{"compound": "a-GaZnO (Ga:Zn = 1:1)", "system": "O atom (bonded to 2 Ga and 1 Zn; 2.88 Å from the defect) at an O vacancy holding one H (charge +1; as H on metal; the missing O was bonded to 1 Ga and 3 Zn; nearest metals Zn at 1.7 Å, Zn at 2.0 Å, Ga at 2.1 Å, Zn at 2.9 Å and Ga at 3.4 Å)", "method": "HSE06 on r2SCAN geometries", "remark": "such values missed their lab check; a learned potential made the glass", "¹⁷O quadrupolar coupling constant C_Q [MHz]": 5.48}
{"compound": "a-InGaO (In:Ga = 1:2)", "system": "O atom (bonded to 3 Ga; 3.14 Å from the defect) at an O vacancy holding two H (charge +2; as one H on metal and a hydroxyl; the missing O was bonded to 2 In and 1 Ga; nearest metals Ga at 1.9 Å, In at 2.3 Å, In at 2.4 Å, In at 3.4 Å and Ga at 3.5 Å)", "method": "LAK on r2SCAN geometries", "remark": "such values missed their lab check; a learned potential made the glass; includes a lasting rearrangement of the glass", "¹⁷O quadrupolar coupling constant C_Q [MHz]": 5.10}